Computed values

- SnSi<sub>6</sub>C<sub>7</sub> (space group R3m), (0001) in-plane biaxial strain of +1%: DFT (r2SCAN) unit-cell edge length a 3.180 Å, cell parameter along the c axis 54.19 Å, ρ 3.897 g/cm3, average nearest-neighbor distance ⟨d<sub>NN</sub>⟩ 1.896 Å, shortest C–neighbor distance in the first coordination shell 1.840 Å, longest C–neighbour distance in the first coordination sphere 2.053 Å
- Li<sub>3</sub>TmV<sub>4</sub>O<sub>12</sub> (space group P1): PBE+U unit-cell edge length a 6.362 Å, unit-cell edge length b 6.362 Å, cell parameter along the c axis 6.390 Å